Relaxed structures from a DFT study of interstitial O near the interface of amorphous HfO2 on amorphous Al2O3

They can include metastable forms and reference structures, such as a clean host or a free molecule. Learned potentials proposed many of the starting structures, and made any amorphous part.

A periodic cell (Al52Hf40O159, charge +1, net moment 1 μB), relaxed in HSE06:
251
Lattice="11 0 0 0 11 0 0 0 23.3476" pbc="T T T"
Al 7.772 5.739 0.002
O 0.76 4.542 0.149
Hf 0.029 6.568 0.266
Hf 1.175 9.555 0.363
O 2.402 0.202 0.482
Hf 4.701 2.284 0.461
O 9.675 3.088 0.543
O 3.853 5.442 0.519
O 6.993 7.22 0.634
Hf 8.157 1.847 0.797
Hf 4.481 10.024 1.009
O 9.853 8.099 1.143
Hf 7.981 8.921 1.074
O 4.362 7.809 1.397
O 8.511 10.96 1.395
O 1.401 7.7 1.452
O 7.498 4.982 1.607
O 0.993 1.963 1.658
Hf 5.431 5.792 1.872
O 6.248 9.793 1.858
O 4.383 1.064 1.982
O 5.086 3.715 1.976
O 10.237 5.636 2.049
Hf 0.084 3.768 2.157
O 0.665 10.014 2.283
O 7.049 1.752 2.588
O 3.25 9.88 2.595
Hf 2.319 0.736 2.721
O 1.685 4.394 3.04
Hf 10.757 8.259 3.013
O 8.459 9.062 3.129
Hf 2.94 7.936 3.159
Hf 8.493 5.285 3.363
O 3.973 6.24 3.372
Hf 7.388 10.883 3.36
O 9.572 3.485 3.534
O 6.638 6.484 3.486
Hf 5.332 2.603 3.698
O 1.246 7.127 3.951
O 3.497 1.805 4.093
O 9.513 7.005 4.129
O 7.118 3.95 4.32
O 9.014 0.524 4.407
O 1.302 0.819 4.426
O 4.553 4.221 4.591
Hf 2.653 5.069 4.588
Hf 7.601 7.983 4.723
O 6.409 9.743 4.736
O 10.87 9.08 4.913
Hf 8.455 2.457 5.018
O 3.387 8.485 4.982
O 6.524 1.534 5.127
Hf 10.799 0.023 5.406
Hf 5.861 5.578 5.45
O 7.927 6.006 5.544
O 1.946 3.474 5.586
O 5.921 7.56 5.896
Hf 2.677 1.533 6.041
Hf 10.889 7.164 5.972
O 4.249 0.199 6.072
O 10.357 1.965 6.072
O 10.345 5.114 6.099
Hf 4.776 9.251 6.095
O 1.617 6.003 6.216
O 8.603 8.68 6.232
O 4.356 2.703 6.74
O 4.086 5.702 6.659
O 1.468 10.936 6.772
O 8.37 3.212 6.85
Hf 5.701 1.24 7.237
Hf 0.905 4.154 7.159
O 6.486 4.893 7.244
Hf 8.611 5.179 7.276
O 7.827 0.869 7.424
O 1.154 8.168 7.356
O 9.995 10.617 7.397
Hf 8.002 9.886 7.597
O 5.979 10.16 7.722
O 1.694 2.357 7.822
Hf 2.756 6.925 7.814
O 9.809 6.98 7.754
Hf 9.59 1.763 7.967
O 3.882 8.655 7.961
Hf 4.794 4.188 8.055
Hf 0.736 9.923 8.327
O 10.258 3.82 8.452
O 2.18 5.034 8.475
O 3.948 0.814 8.614
O 6.022 2.596 8.803
O 8.362 5.605 9.281
O 0.101 0.815 9.359
O 8.491 9.289 9.397
O 4.646 5.728 9.49
Hf 4.356 10.091 9.517
O 3.741 3.216 9.566
Hf 2.222 1.667 9.672
O 2.149 10.373 9.733
Hf 9.457 7.333 9.774
O 8.943 2.06 9.855
O 0.147 8.565 9.906
O 2.593 7.048 9.953
O 5.849 8.612 10.061
Hf 9.306 4.051 10.273
O 5.898 0.141 10.464
Hf 2.932 4.888 10.48
O 1.468 3.56 10.564
Hf 5.353 2.235 10.766
O 7.233 3.735 10.774
Hf 4.575 7.321 10.805
O 10.344 5.854 10.917
Hf 7.3 9.725 11.063
Hf 10.182 0.968 11.244
O 3.604 1.295 11.246
O 3.596 9.055 11.266
O 8.345 7.821 11.427
Hf 1.474 9.013 11.394
O 1.164 1.41 11.739
O 7.719 4.478 11.723
O 8.295 0.338 11.774
O 10.175 2.997 11.837
O 4.589 3.958 11.755
O 10.924 10.139 12.076
Al 0.908 3.226 12.189
O 3.39 6.083 12.224
O 5.934 6.614 12.202
O 6.369 2.015 12.643
Al 10.64 6.133 12.624
O 0.942 7.435 12.734
Al 2.682 1.193 12.775
Al 5.085 5.204 12.876
Al 7.442 7.309 12.9
O 6.93 9.117 12.979
O 0.749 4.828 13.066
Al 8.022 1.374 13.266
O 2.058 10.421 13.273
O 2.194 2.892 13.421
O 8.937 6.07 13.391
O 9.858 0.926 13.56
Al 2.409 6.739 13.588
O 4.149 0.66 13.732
Al 0.269 10.738 13.849
O 6.431 4.517 13.985
O 3.385 8.155 14.087
Al 5.571 1.555 14.151
O 8.604 2.892 14.159
Al 8.166 4.584 14.166
Al 3.527 10.008 14.315
O 6.991 0.494 14.523
O 4.44 5.713 14.522
Al 6.796 9.723 14.629
Al 1.514 4.098 14.687
O 6.747 7.289 14.724
Al 10.185 2.178 14.884
O 0.814 1.199 14.954
Al 4.836 7.512 14.999
O 1.942 5.863 15.089
O 5.135 9.441 15.197
O 10.703 9.685 15.173
O 10.799 3.864 15.328
Al 5.369 4.472 15.378
O 5.204 2.678 15.544
O 8.131 9.211 15.677
O 3.062 10.812 15.85
O 8.357 5.199 15.867
Al 8.126 7.373 15.935
O 2.366 3.215 16.021
Al 2.161 1.359 16.062
O 9.912 7.11 16.143
O 9.533 1.268 16.253
Al 9.245 10.459 16.361
Al 10.207 5.216 16.451
Al 10.994 8.5 16.471
O 4.25 7.256 16.651
Al 2.254 6.291 16.829
O 5.823 4.893 17.02
Al 4.241 10.318 17.118
O 1.567 7.963 17.151
Al 5.5 2.313 17.315
Al 7.61 4.716 17.448
O 0.669 5.574 17.381
O 7.217 2.873 17.468
O 7.308 7.123 17.506
O 7.988 0.031 17.634
O 5.338 0.63 17.596
Al 8.512 1.697 17.593
O 10.315 9.743 17.611
O 2.478 1.552 17.77
Al 2.502 3.389 17.813
Al 5.551 7.561 17.8
O 3.138 5.17 17.92
O 9.533 4.421 17.962
O 5.436 9.271 17.97
O 2.876 10.086 18.28
O 4.357 3.151 18.461
Al 4.823 4.962 18.535
Al 6.712 10.347 18.618
Al 2.026 8.667 18.722
O 1.108 3.57 18.939
Al 0.118 5.088 19.06
O 9.173 2.059 19.156
O 7.602 5.169 19.177
O 5.253 6.579 19.191
Al 10.625 10.402 19.236
Al 2.605 0.542 19.307
Al 7.976 7.038 19.294
O 7.549 8.925 19.429
O 9.697 6.923 19.515
O 0.782 0.669 19.556
Al 8.794 3.846 19.627
O 0.597 9.01 19.69
O 2.979 7.952 19.997
O 6.657 0.443 20.11
O 1.059 6.27 20.063
Al 0.898 2.349 20.202
O 2.659 2.039 20.317
O 5.279 4.447 20.304
O 9.391 10.761 20.405
Al 8.238 1.266 20.52
Al 3.893 3.237 20.471
Al 10.946 7.592 20.504
O 10.247 4.222 20.571
O 3.709 10.697 20.586
O 7.762 3.012 20.807
Al 2.642 6.356 20.855
Al 5.75 6.109 20.964
O 7.235 7.077 20.99
Al 7.198 8.819 21.147
O 2.919 4.586 21.178
Al 3.925 8.945 21.155
Al 5.247 0.332 21.274
O 5.008 2.264 21.459
O 5.603 9.416 21.512
Al 6.355 3.493 21.64
O 4.347 6.987 21.696
O 0.454 2.437 21.932
O 0.059 8.109 22.207
Al 9.494 10.637 22.161
O 8.482 1.06 22.293
Al 10.37 3.888 22.389
O 6.449 5.112 22.357
O 8.313 9.333 22.427
O 1.999 6.446 22.573
O 9.431 5.541 22.744
O 3.128 8.945 22.844
O 0.052 10.948 22.865
O 5.187 0.395 23.049
Al 2.521 4.599 22.963
Al 1.354 1.599 23.269
O 6.613 2.745 23.289
O 2.838 2.837 23.257
Al 3.507 7.145 23.315

A periodic cell (Al52Hf40O159, charge +1, net moment 1 μB), relaxed in HSE06:
251
Lattice="11 0 0 0 11 0 0 0 23.3476" pbc="T T T"
Al 7.79 5.739 0
Al 3.318 7.168 0.053
O 0.758 4.524 0.158
Hf 0.054 6.564 0.237
Hf 1.175 9.518 0.364
O 2.404 0.184 0.531
Hf 4.698 2.292 0.45
O 9.676 3.098 0.535
O 3.767 5.459 0.546
O 7.119 7.255 0.634
Hf 8.169 1.854 0.799
Hf 4.525 9.999 0.99
O 10.054 8.234 1.127
Hf 8.074 8.946 1.068
O 1.682 7.615 1.264
O 4.416 7.818 1.362
O 8.577 10.984 1.427
O 7.498 4.983 1.6
O 0.988 1.954 1.679
Hf 5.399 5.807 1.838
O 6.323 9.807 1.799
O 4.421 1.107 1.996
O 5.082 3.739 1.958
O 10.24 5.683 2.034
Hf 0.089 3.778 2.145
O 0.844 9.889 2.356
O 7.074 1.76 2.603
O 3.407 9.91 2.648
Hf 2.353 0.714 2.728
O 1.674 4.401 3.045
Hf 2.958 7.975 3.131
Hf 10.735 8.254 3.094
O 8.498 9.041 3.133
Hf 7.401 10.884 3.347
Hf 8.473 5.285 3.352
O 3.976 6.265 3.362
O 9.566 3.5 3.524
O 6.63 6.483 3.473
Hf 5.318 2.604 3.673
O 1.254 7.133 3.849
O 3.489 1.811 4.098
O 9.508 6.984 4.17
O 7.106 3.956 4.311
O 9.01 0.522 4.417
O 1.299 0.807 4.424
O 4.532 4.223 4.572
Hf 2.64 5.1 4.579
Hf 7.574 7.979 4.72
O 6.389 9.735 4.692
Hf 8.438 2.462 5.005
O 3.343 8.466 5.001
O 10.852 9.079 4.959
O 6.509 1.543 5.127
Hf 10.797 0.04 5.424
Hf 5.834 5.579 5.433
O 1.936 3.495 5.584
O 7.895 6.011 5.557
O 5.892 7.564 5.879
Hf 2.663 1.546 6.038
Hf 10.819 7.169 6.037
O 4.229 0.203 6.065
O 10.346 1.976 6.078
O 10.309 5.122 6.134
Hf 4.747 9.255 6.076
O 1.573 6.031 6.197
O 8.573 8.683 6.231
O 4.054 5.707 6.636
O 4.335 2.706 6.733
O 8.344 3.209 6.843
O 1.452 10.945 6.787
Hf 5.685 1.245 7.229
Hf 0.886 4.158 7.153
O 6.45 4.892 7.236
Hf 8.563 5.17 7.29
O 7.805 0.87 7.436
O 1.116 8.17 7.384
O 9.973 10.623 7.406
Hf 7.982 9.888 7.607
O 5.96 10.16 7.705
O 1.676 2.367 7.821
Hf 2.733 6.937 7.797
O 9.756 6.997 7.775
Hf 9.565 1.769 7.973
Hf 4.758 4.192 8.046
O 3.861 8.663 7.95
Hf 0.714 9.935 8.342
O 10.234 3.82 8.457
O 2.173 5.039 8.457
O 3.928 0.817 8.607
O 5.998 2.604 8.796
O 8.339 5.608 9.295
O 0.084 0.823 9.363
O 8.47 9.298 9.41
O 4.636 5.728 9.487
Hf 4.338 10.095 9.51
O 3.721 3.221 9.565
Hf 2.206 1.674 9.67
O 2.133 10.379 9.739
Hf 9.43 7.342 9.8
O 8.925 2.061 9.862
O 2.583 7.047 9.941
O 0.124 8.571 9.921
O 5.834 8.617 10.055
Hf 9.293 4.053 10.281
O 5.881 0.147 10.457
Hf 2.916 4.898 10.475
O 1.45 3.572 10.561
Hf 5.339 2.245 10.762
O 7.219 3.735 10.772
Hf 4.565 7.322 10.799
O 10.326 5.861 10.927
Hf 7.275 9.736 11.073
O 3.591 1.302 11.242
Hf 10.168 0.972 11.251
O 3.582 9.055 11.26
O 8.326 7.834 11.445
Hf 1.461 9.02 11.401
O 1.153 1.417 11.736
O 7.699 4.478 11.724
O 8.279 0.342 11.782
O 10.162 3 11.842
O 4.577 3.965 11.753
O 10.911 10.147 12.081
Al 0.897 3.232 12.188
O 3.38 6.09 12.22
O 5.923 6.62 12.203
O 6.356 2.02 12.642
Al 10.631 6.138 12.633
O 0.935 7.441 12.739
Al 2.672 1.198 12.771
Al 5.077 5.208 12.876
Al 7.423 7.318 12.914
O 6.898 9.126 12.988
O 0.741 4.833 13.065
Al 8.009 1.381 13.272
O 2.048 10.423 13.267
O 2.186 2.895 13.417
O 8.927 6.074 13.395
O 9.848 0.93 13.562
Al 2.407 6.746 13.587
O 4.141 0.661 13.724
Al 0.26 10.742 13.853
O 6.424 4.524 13.987
Al 5.558 1.563 14.15
O 3.388 8.161 14.086
O 8.592 2.895 14.163
Al 8.16 4.588 14.17
Al 3.518 10.014 14.311
O 6.977 0.503 14.528
O 4.436 5.721 14.523
Al 6.785 9.734 14.641
Al 1.508 4.1 14.685
O 6.738 7.295 14.733
Al 10.177 2.18 14.886
O 0.807 1.2 14.956
Al 4.831 7.515 15.008
O 1.944 5.864 15.082
O 5.124 9.454 15.223
O 10.698 9.682 15.171
O 10.791 3.864 15.319
Al 5.364 4.481 15.382
O 5.192 2.687 15.543
O 8.126 9.215 15.676
O 3.055 10.816 15.841
O 8.354 5.201 15.87
Al 8.12 7.379 15.946
O 2.361 3.215 16.018
Al 2.16 1.359 16.061
O 9.908 7.11 16.146
O 9.526 1.266 16.255
Al 10.205 5.217 16.446
Al 9.245 10.457 16.363
Al 10.995 8.498 16.469
O 4.246 7.259 16.66
Al 2.26 6.285 16.826
O 5.827 4.899 17.023
O 1.567 7.955 17.141
Al 4.258 10.309 17.092
Al 5.498 2.31 17.31
Al 7.614 4.707 17.446
O 0.681 5.551 17.36
O 7.214 2.87 17.454
O 7.302 7.133 17.516
O 7.991 0.023 17.643
O 5.34 0.629 17.583
Al 8.505 1.693 17.595
O 10.318 9.742 17.606
O 2.504 1.552 17.764
Al 2.515 3.387 17.808
Al 5.545 7.564 17.814
O 3.153 5.163 17.914
O 9.545 4.418 17.96
O 5.446 9.273 17.974
O 2.888 10.079 18.256
O 4.375 3.153 18.476
Al 4.84 4.965 18.547
Al 6.72 10.338 18.634
Al 2.043 8.66 18.709
O 1.126 3.55 18.938
Al 0.14 5.063 19.039
O 9.154 2.072 19.157
O 7.608 5.164 19.169
O 5.25 6.583 19.21
Al 10.643 10.401 19.227
Al 2.633 0.525 19.295
Al 7.963 7.032 19.308
O 0.806 0.662 19.544
O 9.682 6.938 19.521
O 7.542 8.92 19.459
Al 8.805 3.857 19.633
O 0.614 9.01 19.674
O 1.08 6.276 19.989
O 3.001 7.946 19.976
O 6.666 0.445 20.118
Al 0.935 2.331 20.207
O 2.689 2.015 20.316
O 5.305 4.454 20.32
O 9.414 10.784 20.395
Al 8.241 1.279 20.529
Al 3.921 3.221 20.452
Al 10.963 7.583 20.473
O 10.267 4.232 20.564
O 3.737 10.671 20.568
O 7.793 3.037 20.846
Al 2.655 6.342 20.818
Al 5.71 6.125 21.012
O 7.22 7.06 21.011
O 2.935 4.562 21.144
Al 7.205 8.805 21.178
Al 3.937 8.912 21.17
Al 5.252 0.324 21.275
O 5.032 2.264 21.454
O 5.613 9.405 21.558
Al 6.364 3.509 21.654
O 4.296 6.989 21.735
O 0.462 2.427 21.929
Al 9.529 10.652 22.143
O 0.072 8.1 22.174
O 8.491 1.053 22.301
Al 10.379 3.881 22.376
O 6.411 5.125 22.413
O 8.36 9.34 22.419
O 1.938 6.381 22.478
O 9.448 5.545 22.732
O 3.099 8.967 22.826
Al 2.509 4.581 22.929
O 0.072 10.959 22.885
O 5.173 0.406 23.047
O 2.83 2.82 23.245
Al 1.345 1.573 23.287
O 6.619 2.743 23.296

A periodic cell (Al52Hf40O159), relaxed in HSE06:
251
Lattice="11 0 0 0 11 0 0 0 23.3476" pbc="T T T"
Al 7.77 5.736 0.003
O 0.763 4.545 0.144
Hf 0.028 6.575 0.265
Hf 1.179 9.567 0.367
O 2.403 0.212 0.471
Hf 4.713 2.279 0.457
O 9.679 3.085 0.536
O 3.854 5.448 0.519
O 6.992 7.222 0.628
Hf 8.164 1.839 0.784
Hf 4.485 10.024 1.012
O 9.852 8.104 1.145
Hf 7.98 8.926 1.079
O 1.4 7.71 1.445
O 4.365 7.814 1.396
O 8.518 10.956 1.382
O 7.496 4.988 1.611
O 1.005 1.976 1.657
Hf 5.429 5.794 1.881
O 6.249 9.798 1.868
O 4.382 1.061 1.977
O 5.088 3.715 1.968
O 10.234 5.636 2.043
Hf 0.088 3.779 2.161
O 0.661 10.033 2.276
O 7.041 1.75 2.557
O 3.239 9.886 2.585
Hf 2.328 0.751 2.729
Hf 10.753 8.282 3.019
O 1.675 4.405 3.066
O 8.458 9.071 3.133
Hf 2.94 7.942 3.165
Hf 8.496 5.292 3.371
O 3.964 6.243 3.367
Hf 7.39 10.897 3.377
O 9.577 3.492 3.532
O 6.637 6.49 3.489
Hf 5.348 2.613 3.699
O 1.242 7.155 3.95
O 3.509 1.826 4.094
O 9.515 7.015 4.122
O 7.12 3.949 4.314
O 9.034 0.532 4.394
O 1.321 0.835 4.433
O 4.567 4.235 4.587
Hf 2.662 5.07 4.617
Hf 7.61 7.986 4.732
O 6.426 9.747 4.751
O 10.866 9.102 4.913
Hf 8.469 2.462 5.021
O 3.404 8.504 4.975
O 6.55 1.514 5.085
Hf 10.815 0.046 5.42
Hf 5.873 5.585 5.463
O 7.938 6 5.538
O 1.955 3.487 5.615
O 5.922 7.565 5.897
Hf 10.896 7.181 5.984
O 4.274 0.217 6.061
Hf 2.698 1.554 6.064
O 10.359 1.982 6.072
O 10.357 5.127 6.091
Hf 4.782 9.266 6.112
O 1.627 6.024 6.222
O 8.615 8.667 6.245
O 4.399 2.727 6.742
O 4.083 5.692 6.667
O 8.351 3.221 6.837
O 1.483 10.961 6.777
Hf 0.886 4.172 7.193
Hf 5.715 1.25 7.267
O 6.51 4.928 7.259
Hf 8.637 5.179 7.3
O 7.834 0.884 7.412
O 1.165 8.193 7.355
O 10.006 10.628 7.393
Hf 8.02 9.902 7.594
O 5.994 10.171 7.722
O 1.709 2.385 7.837
Hf 2.76 6.942 7.835
O 9.832 6.975 7.759
Hf 9.588 1.802 7.988
O 3.886 8.678 7.967
Hf 4.836 4.203 8.076
Hf 0.745 9.949 8.341
O 10.211 3.84 8.456
O 2.099 5.098 8.518
O 3.951 0.829 8.577
O 6.057 2.623 8.825
O 8.341 5.631 9.282
O 0.107 0.833 9.352
O 8.496 9.313 9.392
O 4.592 5.789 9.453
Hf 4.37 10.136 9.541
O 3.759 3.259 9.557
Hf 2.257 1.697 9.69
O 2.166 10.397 9.742
Hf 9.459 7.324 9.782
O 8.925 2.049 9.856
O 0.146 8.59 9.896
O 2.57 7.118 9.985
O 5.839 8.64 10.058
O 5.921 0.179 10.447
Hf 9.155 4.052 10.377
Hf 2.921 4.915 10.484
O 1.497 3.559 10.573
Hf 5.454 2.326 10.833
Hf 4.563 7.357 10.812
O 10.324 5.871 10.936
O 7.245 3.726 11.003
Hf 7.303 9.742 11.058
Hf 10.188 0.971 11.238
O 3.66 1.335 11.246
O 3.612 9.096 11.291
O 8.322 7.841 11.398
Hf 1.486 9.01 11.385
O 1.194 1.403 11.719
O 8.298 0.341 11.783
O 10.196 2.969 11.834
O 4.548 3.986 11.762
O 7.892 4.616 11.954
O 10.93 10.138 12.067
Al 0.913 3.227 12.184
O 3.373 6.106 12.225
O 5.898 6.643 12.21
Al 10.634 6.161 12.637
O 6.348 1.967 12.711
O 0.944 7.45 12.743
Al 2.704 1.194 12.757
Al 5.062 5.224 12.879
Al 7.441 7.308 12.87
O 6.924 9.119 12.971
O 0.741 4.835 13.062
Al 8.018 1.345 13.289
O 2.056 10.416 13.267
O 2.19 2.887 13.422
O 8.956 6.185 13.446
O 9.862 0.903 13.564
Al 2.397 6.74 13.596
O 4.139 0.639 13.745
Al 0.271 10.725 13.845
Al 8.114 4.541 13.926
O 6.363 4.489 13.974
O 3.376 8.153 14.101
Al 5.569 1.499 14.205
O 8.588 2.86 14.172
Al 3.509 10.001 14.319
O 4.404 5.707 14.531
O 6.999 0.444 14.56
Al 6.794 9.664 14.644
Al 1.507 4.088 14.68
O 6.7 7.305 14.714
Al 10.175 2.163 14.878
O 0.812 1.188 14.955
Al 4.819 7.496 15.006
O 1.921 5.857 15.092
O 5.118 9.446 15.235
O 10.71 9.664 15.167
O 10.805 3.836 15.316
Al 5.334 4.445 15.372
O 5.182 2.647 15.566
O 8.146 9.154 15.669
O 8.33 5.192 15.791
Al 8.131 7.28 15.877
O 3.046 10.799 15.855
O 2.369 3.212 16.02
Al 2.158 1.351 16.057
O 9.921 7.078 16.143
O 9.534 1.238 16.248
Al 9.236 10.427 16.344
Al 10.184 5.19 16.407
Al 10.983 8.475 16.464
O 4.242 7.247 16.66
Al 2.229 6.268 16.833
O 5.804 4.872 17.009
Al 4.254 10.281 17.09
O 1.556 7.94 17.155
Al 5.49 2.292 17.327
Al 7.606 4.703 17.392
O 0.651 5.539 17.369
O 7.207 2.852 17.462
O 7.312 7.091 17.479
O 7.977 0.007 17.617
O 5.326 0.608 17.601
Al 8.503 1.675 17.572
O 10.309 9.724 17.604
O 2.466 1.547 17.769
Al 2.486 3.383 17.812
Al 5.563 7.54 17.786
O 9.509 4.392 17.922
O 3.128 5.159 17.928
O 5.441 9.247 17.977
O 2.884 10.069 18.272
O 4.349 3.138 18.472
Al 4.823 4.95 18.529
Al 6.713 10.323 18.611
Al 2.027 8.655 18.714
O 1.093 3.559 18.944
Al 0.094 5.082 19.048
O 9.169 2.035 19.137
O 7.59 5.148 19.141
O 5.255 6.567 19.185
Al 10.623 10.385 19.224
Al 2.611 0.528 19.295
Al 7.979 7.008 19.265
O 7.564 8.902 19.416
O 9.704 6.88 19.493
O 0.785 0.647 19.555
Al 8.775 3.824 19.592
O 0.592 8.991 19.68
O 2.974 7.942 19.997
O 6.659 0.423 20.101
O 1.057 6.25 20.057
Al 0.898 2.329 20.197
O 2.658 2.024 20.316
O 5.277 4.439 20.304
O 9.389 10.744 20.395
Al 8.237 1.251 20.504
Al 3.89 3.226 20.464
Al 10.941 7.57 20.49
O 10.217 4.21 20.557
O 3.712 10.686 20.581
O 7.745 2.992 20.778
Al 2.639 6.346 20.849
Al 5.752 6.101 20.956
O 7.245 7.056 20.972
Al 7.205 8.798 21.134
Al 3.929 8.934 21.148
O 2.921 4.578 21.177
Al 5.252 0.318 21.267
O 5.007 2.253 21.454
O 5.61 9.401 21.495
Al 6.354 3.487 21.628
O 4.352 6.982 21.692
O 0.459 2.439 21.928
O 0.041 8.091 22.192
Al 9.49 10.623 22.152
O 8.485 1.053 22.278
Al 10.366 3.89 22.379
O 6.454 5.104 22.35
O 8.306 9.323 22.422
O 2.003 6.448 22.568
O 9.43 5.539 22.743
O 3.134 8.946 22.839
O 0.046 10.934 22.853
O 5.196 0.385 23.043
Al 2.525 4.604 22.962
Al 1.37 1.618 23.269
O 6.62 2.741 23.276
O 2.85 2.843 23.257
Al 3.51 7.149 23.312
